Simulation summary

Crystal	Space group	Theory	Formation energy from the elements [eV atom⁻¹]
Rh$_3$P$_3$ICl$_5$	P31m	r²SCAN+D3(BJ)	-0.88